DFT results

Crystal & Symmetry & Functional & Result \\
\hline
YRuP & P-62m, No. 189 & DFT (r2SCAN) & field gradient Vzz (Y) 1.73 ×10²¹ V/m²; field gradient's asymmetry (Y) 0.41; field gradient Vzz (Ru) 0.56 ×10²¹ V/m²; field gradient's asymmetry (Ru) 0.56; quadrupole coupling size (Ru) 6.23 MHz; highest NQR line (Ru) 1.77 MHz \\
Ta$_{4}$NiRh & I422, No. 97 & DFT (r2SCAN) & field gradient Vzz (Ta) 7.76 ×10²¹ V/m²; field gradient's asymmetry (Ta) 0.32; quadrupole coupling size (Ta) 595 MHz; highest NQR line (Ta) 126 MHz; field gradient Vzz (Ni) 1.28 ×10²¹ V/m²; field gradient's asymmetry (Ni) 0.00 \\
Zr$_{2}$Co$_{3}$CuAl$_{2}$ & P3m1, No. 156 & DFT (r2SCAN) & states at the Fermi level per eV per atom of its element (Zr 4d) 0.62; states at the Fermi level per eV per atom of its element (Co 3d) 0.49; states at the Fermi level per eV per atom of its element (Cu 3d) 0.094; states at the Fermi level per eV per atom of its element (Al 3p) 0.44 \\
Ba2NiO4 & I4/mmm & r2SCAN+U & spin polarisation at Fermi level 100 % \\
Ta$_{2}$NiRh & P4mm, No. 99 & DFT (r2SCAN) & unscreened plasma energy of free electrons 3.87 eV; least unscreened plasma energy over polarisations 2.87 eV; lowest plasmon 16.24 eV; sunlight absorbed by an opaque piece 41 %; daylight through a 10 nm film 18 %; width of hyperbolic range 0.00 eV \\
Nb$_{2}$RhPd$_{6}$ & C2/m, No. 12 & DFT (r2SCAN) & mean Bader charge (Nb) 1.46 e; mean Bader charge (Rh) -0.51 e; mean Bader charge (Pd) -0.40 e \\
C$_{6}$H$_{6}$BIO$_{2}$ & P-1, No. 2 & hybrid DFT (HSE06) & computed least direct gap 4.27 eV; computed band gap with spin-orbit coupling 4.22 eV; computed least direct gap with spin-orbit coupling 4.22 eV \\
Mg2Ni6B & Fm-3m & DFT (r2SCAN) & elastic constant (C11) 235 GPa; elastic constant (C12) 132 GPa; elastic constant (C44) 75.5 GPa \\
PbSe$_{2}$ & C2/m, No. 12 & r2SCAN+rVV10 & electron density of states mass 0.48 m_e; effective density of conduction states at 300 K 8.4e+18 per cm³; distance to the next conduction band 0.58 eV; hole mass 0.91 m_e; hole density of states mass 2.7 m_e; effective density of valence states at 300 K 1.1e+20 per cm³ \\
Y$_{2}$Rh$_{5}$AlB$_{2}$ & P4/mbm, No. 127 & DFT (r2SCAN) & mean Bader basin volume (Y) 12.8 Å³; mean Bader basin volume (Rh) 18.3 Å³; mean Bader basin volume (Al) 8.2 Å³; mean Bader basin volume (B) 8.0 Å³ \\
Li$_{2}$Pb$_{3}$Br$_{8}$ & C2/m, No. 12 & r2SCAN+rVV10 & electron mass (along b) 0.38 m_e; electron mass (at 2° from c) 0.49 m_e; electron mass (at 2° from the normal to the bc plane) 3.0 m_e \\
CsRbAgSb & Ama2, No. 40 & r2SCAN+rVV10 & energy above hull 10 meV/atom; cohesive energy 2.37 eV/atom; density 4.77 g/cm³; formation energy with spin-orbit coupling -0.478 eV/atom \\